{"formula": "MnBiSbO6", "sg": "P42nm, #102", "xc": "r2SCAN+U", "plasma frequency [eV]": 2.21, "rms Fermi velocity [×10⁵ m/s]": 3.91, "resistivity times mean free path [×10⁻¹⁶ Ω m²]": 40.1, "lowest plasma frequency [eV]": 1.11, "highest plasma frequency [eV]": 2.59, "resistivity times mean free path along best axis [×10⁻¹⁶ Ω m²]": 29.1}
{"formula": "MgGeS3", "sg": "P21/c", "xc": "r2SCAN+rVV10", "elastic constant (C11) [GPa]": 22.4, "elastic constant (C12) [GPa]": 12.8, "elastic constant (C13) [GPa]": 11.8, "elastic constant (C22) [GPa]": 17.9, "elastic constant (C23) [GPa]": 7.2, "elastic constant (C33) [GPa]": 107}
{"formula": "RuLiCl2F4", "sg": "P-421m, #113", "xc": "r2SCAN+rVV10", "electrons per atom (filled shells, Ru 4d)": 5.6, "band centre from the valence band top (filled shells, Ru 4d) [eV]": -4.00, "electrons per atom (filled shells, Cl 3p)": 5.1, "band centre from the valence band top (filled shells, Cl 3p) [eV]": -1.83, "electrons per atom (filled shells, F 2p)": 5.6, "band centre from the valence band top (filled shells, F 2p) [eV]": -3.47}
{"formula": "zeta-V2O5", "sg": "C2/m, #12", "xc": "r2SCAN", "bulk modulus [GPa]": 64, "experiment": "V2O5 (Pmmn): bulk modulus 50 GPa"}
{"formula": "SnAg3Mg3", "sg": "P63/m, #176", "xc": "r2SCAN", "mean Bader basin volume (Mg) [Å³]": 7.0, "mean Bader basin volume (Ag) [Å³]": 24.2, "mean Bader basin volume (Sn) [Å³]": 42.7}
{"formula": "Nb2Ta4Ge3C3", "sg": "C2/c, #15", "xc": "r2SCAN", "mean Bader charge (Ta) [e]": 1.51, "mean Bader charge (Nb) [e]": 1.37, "mean Bader charge (Ge) [e]": -0.97, "mean Bader charge (C) [e]": -1.96}
{"formula": "Mg2Rh2Zn3", "sg": "C2/m", "xc": "r2SCAN", "absorption of a small sphere in water (400 to 700 nm) [μm²/μm³]": 20, "absorption of a small sphere in water (700 to 1350 nm) [μm²/μm³]": 5.3}
{"formula": "Ta2TeSe3", "sg": "P-6m2, #187", "xc": "r2SCAN+rVV10", "field gradient Vzz (Te) [×10²¹ V/m²]": -11.5, "field gradient's asymmetry (Te)": 0.00}
{"formula": "SnTlKTe2", "sg": "C2/m, #12", "xc": "r2SCAN+rVV10", "band centre from the valence band top (filled shells, Sn 5s) [eV]": -6.39, "electrons per atom (filled shells, Sn 5p)": 2.0, "electrons per atom (filled shells, Te 5s)": 1.8, "band centre from the valence band top (filled shells, Te 5s) [eV]": -11.03, "electrons per atom (filled shells, Te 5p)": 4.5, "band centre from the valence band top (filled shells, Te 5p) [eV]": -2.32}
{"formula": "AgPt2Fe", "sg": "R-3m, #166", "xc": "r2SCAN", "states at Fermi level with spin-orbit coupling [per eV per atom]": 0.58}
{"formula": "HfZrAuC", "sg": "R3m", "xc": "r2SCAN", "formation energy [eV per atom]": -0.75}
{"formula": "NiCa", "sg": "R-3m, #166", "xc": "r2SCAN+rVV10", "mean Bader charge (Ca) [e]": 0.99, "mean Bader charge (Ni) [e]": -0.99}